Computed values

gas-phase ligand-exchange reaction CoCl$_2$ + Zn(C$_2$H$_5$)$_2$ → Co(C$_2$H$_5$)Cl + Zn(C$_2$H$_5$)Cl by ωB97X-D3(BJ) => R_Co–Cl (reacting bond in reactant 1) 2.09 Å, Mayer bond order of the first reactant's reacting cobalt–chlorine bond 1.13, Hirshfeld charge of Co in the first reactant 0.44 e, Zn–C interatomic distance for the bond undergoing reaction in the second reactant 1.96 Å, BO_Mayer(Zn–C) of the reacting bond in reactant 2 0.97, Hirshfeld atomic charge q(Zn) in the second reactant 0.48 e
reactant complex of the gas-phase protolysis Co(tmeda)Cl2 + (CH3)2NNH2 → Co(CH3N(CH3)NH)(tmeda)Cl + HCl, quartet; tmeda: tetramethylethylenediamine by ωB97X-D3(BJ) => length of the Co–Cl bond that is cleaved in the reaction 2.30 Å, cobalt-chlorine bond order from Mayer analysis for the bond that the reaction breaks 0.71, length of the H–N bond that is cleaved in the reaction 1.02 Å, hydrogen-nitrogen bond order from Mayer analysis for the bond that the reaction breaks 0.97, Co–N distance (bond formed in the reaction) 2.27 Å, Co-N Mayer bond order (bond formed by the reaction) 0.30
gas-phase silylation Co(tmeda)Cl2 + SiH2Cl2 → Co(SiHCl2)(tmeda)Cl + HCl, tmeda: tetramethylethylenediamine by ωB97X-D3(BJ) => R_Co–Cl (reacting bond in reactant 1) 2.21 Å, Mayer bond order of the first reactant's reacting cobalt–chlorine bond 0.85, Hirshfeld charge of Co in the first reactant 0.26 e, H–Si interatomic distance for the bond undergoing reaction in the second reactant 1.47 Å, BO_Mayer(H–Si) of the reacting bond in reactant 2 0.94
product complex of the gas-phase ligand exchange Co(tmeda)Cl2 + Al(CH3)3 → Co(tmeda)(CH3)Cl + Al(CH3)2Cl, quartet; tmeda: tetramethylethylenediamine by ωB97X-D3(BJ) => length of the Co–Cl bond that is cleaved in the reaction 2.98 Å, cobalt-chlorine bond order from Mayer analysis for the bond that the reaction breaks 0.15, length of the Al–C bond that is cleaved in the reaction 4.14 Å, aluminum-carbon bond order from Mayer analysis for the bond that the reaction breaks 0.00, Co–C distance (bond formed in the reaction) 1.99 Å, Co-C Mayer bond order (bond formed by the reaction) 1.03